Calculated properties

Sr3Ti2RuO9 (P-3m1) was studied in r²SCAN, where its d ln μ/d ln V of the magnetic moment μ equals 0.27 and its bulk modulus equals 191 GPa.

Y2Fe2Si2B (C2/m) was studied in r²SCAN, where its d ln μ/d ln V of the magnetic moment μ equals 4.57 and its bulk modulus equals 100 GPa.

Within r²SCAN, Y3Mn2Ga9 (Immm) is found to have a d ln μ/d ln V of the magnetic moment μ of 0.78 and a bulk modulus of 83.6 GPa.

MnNi4Zn (C2/m) was studied in r²SCAN, where its d ln μ/d ln V of the magnetic moment μ equals 1.04 and its bulk modulus equals 172 GPa.